Calculated properties

perovskite VCdO$_3$ [Pnma] by r²SCAN+U -> minimum optical phonon frequency at q = 0 73 cm⁻¹
ScOF [R-3m] by DFT (r2SCAN) -> E$_{form}$ -4.0 eV atom⁻¹
Sc$_2$S$_3$ [C2/m], temperature: 300 by DFT (r2SCAN) -> lattice contribution to the thermal conductivity at 300 K, maximized over direction (Boltzmann equation, r2SCAN functional) 7.36 W/(m·K), isotopically pure average lattice thermal conductivity at 300 K (r2SCAN, BTE) 4.65 W/(m·K), 4ph scattering rate Γ$_{4ph}$ normalised by the total rate for heat-carrying modes at 300 K (BTE with r2SCAN force constants) 5.1 %, MFP below which phonons contribute 50% of κ$_{lat}$ at 300 K (r²SCAN, BTE) 33.4 nm, r2SCAN-BTE κ$_l$ ∥ a at 300 K 2.83 W/(m·K), lattice thermal conductivity along the b axis at 300 K (BTE, r2SCAN) 7.36 W/(m·K)
GdBO$_3$ [R-3c] by DFT (r2SCAN) -> E$_{form}$ -3.3 eV atom⁻¹